{"compound": "GaAl8", "space_group": "I4/mmm", "method": "DFT-r2SCAN", "unscreened intraband plasma energy [eV]": 11.13, "minimum Drude plasma frequency over polarization directions [eV]": 11.06, "lowest plasmon excitation energy [eV]": 15.60, "plasmonic figure of merit −ε′/ε″ at 633 nm": 1.5, "αs (opaque sample) [%]": 10, "visible light transmission (VLT) through a 10 nm film [%]": 6}
{"compound": "Ti2HfC3", "space_group": "Immm", "method": "DFT-r2SCAN", "unscreened intraband plasma energy [eV]": 3.68, "lowest plasmon excitation energy [eV]": 16.58, "αs (opaque sample) [%]": 50, "visible light transmission (VLT) through a 10 nm film [%]": 28, "width of the photon-energy range with hyperbolic dispersion [eV]": 0.00, "mean imaginary dielectric constant ε₂ due to interband transitions at wavelengths of 800 to 2500 nm": 26}
{"compound": "Al4Au3NiCa2", "space_group": "P-4m2", "method": "DFT-r2SCAN", "unscreened intraband plasma energy [eV]": 4.84, "minimum Drude plasma frequency over polarization directions [eV]": 2.62, "lowest plasmon excitation energy [eV]": 11.84, "plasmonic figure of merit −ε′/ε″ at 633 nm": 0.64, "αs (opaque sample) [%]": 30, "visible light transmission (VLT) through a 10 nm film [%]": 31}
{"compound": "L10 PtCr", "space_group": "P4/mmm", "method": "DFT-r2SCAN", "unscreened intraband plasma energy [eV]": 4.87, "minimum Drude plasma frequency over polarization directions [eV]": 4.80, "lowest plasmon excitation energy [eV]": 11.41, "αs (opaque sample) [%]": 40, "visible light transmission (VLT) through a 10 nm film [%]": 13, "width of the photon-energy range with hyperbolic dispersion [eV]": 0.00}
{"compound": "ZnMg5La6", "space_group": "Cmmm", "method": "DFT-r2SCAN", "unscreened intraband plasma energy [eV]": 2.87, "minimum Drude plasma frequency over polarization directions [eV]": 2.67, "lowest plasmon excitation energy [eV]": 4.85, "width of the transparency window above the plasmon [eV]": 0.00, "plasmonic figure of merit −ε′/ε″ at 633 nm": 0.44, "αs (opaque sample) [%]": 39}
{"compound": "Bi2SnCd", "space_group": "Fm-3m", "method": "r²SCAN+rVV10", "unscreened intraband plasma energy [eV]": 8.01, "lowest plasmon excitation energy [eV]": 11.56, "plasmonic figure of merit −ε′/ε″ at 633 nm": 0.18, "αs (opaque sample) [%]": 22, "visible light transmission (VLT) through a 10 nm film [%]": 8, "mean imaginary dielectric constant ε₂ due to interband transitions at wavelengths of 800 to 2500 nm": 47}
{"compound": "Zr8O3N2", "space_group": "C2/m", "method": "DFT-r2SCAN", "unscreened intraband plasma energy [eV]": 1.75, "minimum Drude plasma frequency over polarization directions [eV]": 1.50, "lowest plasmon excitation energy [eV]": 14.58, "αs (opaque sample) [%]": 50, "visible light transmission (VLT) through a 10 nm film [%]": 28, "width of the photon-energy range with hyperbolic dispersion [eV]": 0.00}
{"compound": "Ti6PdS12", "space_group": "C2/m", "method": "DFT-r2SCAN", "unscreened intraband plasma energy [eV]": 1.48, "minimum Drude plasma frequency over polarization directions [eV]": 1.16, "lowest plasmon excitation energy [eV]": 20.71, "αs (opaque sample) [%]": 61, "visible light transmission (VLT) through a 10 nm film [%]": 36, "width of the photon-energy range with hyperbolic dispersion [eV]": 0.00}
{"compound": "BiNi6La12", "space_group": "Im-3", "method": "DFT-r2SCAN", "unscreened intraband plasma energy [eV]": 1.96, "lowest plasmon excitation energy [eV]": 10.74, "plasmonic figure of merit −ε′/ε″ at 633 nm": 0.16, "αs (opaque sample) [%]": 40, "visible light transmission (VLT) through a 10 nm film [%]": 29, "mean imaginary dielectric constant ε₂ due to interband transitions at wavelengths of 800 to 2500 nm": 43}
{"compound": "Ni8SiP2", "space_group": "Immm", "method": "DFT-r2SCAN", "unscreened intraband plasma energy [eV]": 3.29, "minimum Drude plasma frequency over polarization directions [eV]": 2.65, "lowest plasmon excitation energy [eV]": 20.61, "plasmonic figure of merit −ε′/ε″ at 633 nm": 0.42, "αs (opaque sample) [%]": 40, "visible light transmission (VLT) through a 10 nm film [%]": 28}
{"compound": "Ru2HoGe2", "space_group": "I4/mmm", "method": "DFT-r2SCAN", "unscreened intraband plasma energy [eV]": 4.37, "minimum Drude plasma frequency over polarization directions [eV]": 3.81, "lowest plasmon excitation energy [eV]": 15.61, "αs (opaque sample) [%]": 50, "visible light transmission (VLT) through a 10 nm film [%]": 30, "width of the photon-energy range with hyperbolic dispersion [eV]": 0.00}
{"compound": "GaRh3Hf2", "space_group": "P-3m1", "method": "DFT-r2SCAN", "unscreened intraband plasma energy [eV]": 3.36, "lowest plasmon excitation energy [eV]": 14.97, "αs (opaque sample) [%]": 51, "visible light transmission (VLT) through a 10 nm film [%]": 39, "width of the photon-energy range with hyperbolic dispersion [eV]": 0.00, "mean imaginary dielectric constant ε₂ due to interband transitions at wavelengths of 800 to 2500 nm": 24}
{"compound": "In2RuSc5", "space_group": "Pbam", "method": "DFT-r2SCAN", "unscreened intraband plasma energy [eV]": 2.21, "minimum Drude plasma frequency over polarization directions [eV]": 2.04, "lowest plasmon excitation energy [eV]": 13.01, "plasmonic figure of merit −ε′/ε″ at 633 nm": 0.04, "αs (opaque sample) [%]": 44, "visible light transmission (VLT) through a 10 nm film [%]": 28}
{"compound": "PtIrV6", "space_group": "Pm-3", "method": "DFT-r2SCAN", "unscreened intraband plasma energy [eV]": 3.53, "lowest plasmon excitation energy [eV]": 11.38, "plasmonic figure of merit −ε′/ε″ at 633 nm": 0.20, "αs (opaque sample) [%]": 33, "visible light transmission (VLT) through a 10 nm film [%]": 12, "mean imaginary dielectric constant ε₂ due to interband transitions at wavelengths of 800 to 2500 nm": 63}
{"compound": "Cu4MgSr2Ge3", "space_group": "P-4m2", "method": "DFT-r2SCAN", "unscreened intraband plasma energy [eV]": 4.57, "minimum Drude plasma frequency over polarization directions [eV]": 4.27, "lowest plasmon excitation energy [eV]": 13.45, "plasmonic figure of merit −ε′/ε″ at 633 nm": 0.55, "αs (opaque sample) [%]": 41, "visible light transmission (VLT) through a 10 nm film [%]": 42}
{"compound": "Ir4TaLa2Ge3", "space_group": "P-4m2", "method": "DFT-r2SCAN", "unscreened intraband plasma energy [eV]": 2.26, "minimum Drude plasma frequency over polarization directions [eV]": 1.25, "lowest plasmon excitation energy [eV]": 15.55, "αs (opaque sample) [%]": 52, "visible light transmission (VLT) through a 10 nm film [%]": 30, "width of the photon-energy range with hyperbolic dispersion [eV]": 0.00}
{"compound": "Al2IrBa", "space_group": "Cmcm", "method": "DFT-r2SCAN", "unscreened intraband plasma energy [eV]": 3.67, "minimum Drude plasma frequency over polarization directions [eV]": 1.98, "lowest plasmon excitation energy [eV]": 11.08, "plasmonic figure of merit −ε′/ε″ at 633 nm": 0.46, "αs (opaque sample) [%]": 43, "visible light transmission (VLT) through a 10 nm film [%]": 46}
{"compound": "TlAu2Cs2", "space_group": "C2/c", "method": "DFT-r2SCAN", "unscreened intraband plasma energy [eV]": 1.66, "minimum Drude plasma frequency over polarization directions [eV]": 1.45, "lowest plasmon excitation energy [eV]": 6.79, "αs (opaque sample) [%]": 59, "visible light transmission (VLT) through a 10 nm film [%]": 37, "width of the photon-energy range with hyperbolic dispersion [eV]": 0.00}
{"compound": "Ru", "space_group": "Fmm2", "method": "DFT-r2SCAN", "unscreened intraband plasma energy [eV]": 7.85, "minimum Drude plasma frequency over polarization directions [eV]": 5.42, "lowest plasmon excitation energy [eV]": 10.72, "plasmonic figure of merit −ε′/ε″ at 633 nm": 0.27, "αs (opaque sample) [%]": 26, "visible light transmission (VLT) through a 10 nm film [%]": 5}
{"compound": "Mg3Sn", "space_group": "P63/mmc", "method": "DFT-r2SCAN", "unscreened intraband plasma energy [eV]": 6.17, "minimum Drude plasma frequency over polarization directions [eV]": 5.82, "lowest plasmon excitation energy [eV]": 12.52, "plasmonic figure of merit −ε′/ε″ at 633 nm": 0.92, "αs (opaque sample) [%]": 24, "visible light transmission (VLT) through a 10 nm film [%]": 13}
{"compound": "Ga2Ni6Nd3", "space_group": "Im-3m", "method": "DFT-r2SCAN", "unscreened intraband plasma energy [eV]": 2.02, "lowest plasmon excitation energy [eV]": 13.77, "plasmonic figure of merit −ε′/ε″ at 633 nm": 0.56, "αs (opaque sample) [%]": 37, "visible light transmission (VLT) through a 10 nm film [%]": 24, "mean imaginary dielectric constant ε₂ due to interband transitions at wavelengths of 800 to 2500 nm": 49}
{"compound": "Ga8CoMg2", "space_group": "P4/mmm", "method": "DFT-r2SCAN", "unscreened intraband plasma energy [eV]": 6.30, "minimum Drude plasma frequency over polarization directions [eV]": 5.36, "lowest plasmon excitation energy [eV]": 14.16, "plasmonic figure of merit −ε′/ε″ at 633 nm": 0.58, "αs (opaque sample) [%]": 23, "visible light transmission (VLT) through a 10 nm film [%]": 10}
{"compound": "In2Zr4CO", "space_group": "P-3m1", "method": "DFT-r2SCAN", "unscreened intraband plasma energy [eV]": 2.88, "minimum Drude plasma frequency over polarization directions [eV]": 2.03, "lowest plasmon excitation energy [eV]": 14.47, "αs (opaque sample) [%]": 43, "visible light transmission (VLT) through a 10 nm film [%]": 23, "width of the photon-energy range with hyperbolic dispersion [eV]": 0.00}
{"compound": "SnZnNb4C2", "space_group": "P-6m2", "method": "DFT-r2SCAN", "unscreened intraband plasma energy [eV]": 3.91, "minimum Drude plasma frequency over polarization directions [eV]": 3.19, "lowest plasmon excitation energy [eV]": 18.21, "αs (opaque sample) [%]": 43, "visible light transmission (VLT) through a 10 nm film [%]": 27, "width of the photon-energy range with hyperbolic dispersion [eV]": 0.00}
{"compound": "La3Ga4Ge", "space_group": "I4/mcm", "method": "DFT-r2SCAN", "unscreened intraband plasma energy [eV]": 2.81, "minimum Drude plasma frequency over polarization directions [eV]": 2.55, "lowest plasmon excitation energy [eV]": 12.99, "αs (opaque sample) [%]": 44, "visible light transmission (VLT) through a 10 nm film [%]": 27, "width of the photon-energy range with hyperbolic dispersion [eV]": 0.00}
{"compound": "GaAuSb", "space_group": "P-1", "method": "DFT-r2SCAN", "unscreened intraband plasma energy [eV]": 5.82, "minimum Drude plasma frequency over polarization directions [eV]": 3.93, "lowest plasmon excitation energy [eV]": 13.10, "plasmonic figure of merit −ε′/ε″ at 633 nm": 0.66, "αs (opaque sample) [%]": 26, "visible light transmission (VLT) through a 10 nm film [%]": 15}
{"compound": "PdRhMg2", "space_group": "Fm-3m", "method": "DFT-r2SCAN", "unscreened intraband plasma energy [eV]": 5.73, "lowest plasmon excitation energy [eV]": 6.80, "plasmonic figure of merit −ε′/ε″ at 633 nm": 0.46, "αs (opaque sample) [%]": 37, "visible light transmission (VLT) through a 10 nm film [%]": 29, "mean imaginary dielectric constant ε₂ due to interband transitions at wavelengths of 800 to 2500 nm": 23}
{"compound": "ZnZrHf2N", "space_group": "Cmcm", "method": "DFT-r2SCAN", "unscreened intraband plasma energy [eV]": 3.77, "minimum Drude plasma frequency over polarization directions [eV]": 2.55, "lowest plasmon excitation energy [eV]": 16.60, "αs (opaque sample) [%]": 48, "visible light transmission (VLT) through a 10 nm film [%]": 26, "width of the photon-energy range with hyperbolic dispersion [eV]": 0.00}
{"compound": "SnGaRh2La", "space_group": "P4/nmm", "method": "DFT-r2SCAN", "unscreened intraband plasma energy [eV]": 3.64, "minimum Drude plasma frequency over polarization directions [eV]": 2.74, "lowest plasmon excitation energy [eV]": 13.15, "αs (opaque sample) [%]": 43, "visible light transmission (VLT) through a 10 nm film [%]": 24, "width of the photon-energy range with hyperbolic dispersion [eV]": 0.00}
{"compound": "La2Pt15Au2", "space_group": "R-3m", "method": "DFT-r2SCAN", "unscreened intraband plasma energy [eV]": 3.49, "minimum Drude plasma frequency over polarization directions [eV]": 3.30, "lowest plasmon excitation energy [eV]": 23.15, "plasmonic figure of merit −ε′/ε″ at 633 nm": 0.30, "αs (opaque sample) [%]": 34, "visible light transmission (VLT) through a 10 nm film [%]": 21}
{"compound": "In5Ni6Mg", "space_group": "Immm", "method": "DFT-r2SCAN", "unscreened intraband plasma energy [eV]": 6.06, "minimum Drude plasma frequency over polarization directions [eV]": 5.72, "αs (opaque sample) [%]": 41, "visible light transmission (VLT) through a 10 nm film [%]": 39, "mean imaginary dielectric constant ε₂ due to interband transitions at wavelengths of 800 to 2500 nm": 7.6}
{"compound": "NiSrSi3", "space_group": "I4mm", "method": "DFT-r2SCAN", "unscreened intraband plasma energy [eV]": 4.85, "minimum Drude plasma frequency over polarization directions [eV]": 3.74, "lowest plasmon excitation energy [eV]": 15.67, "αs (opaque sample) [%]": 42, "visible light transmission (VLT) through a 10 nm film [%]": 26, "width of the photon-energy range with hyperbolic dispersion [eV]": 0.00}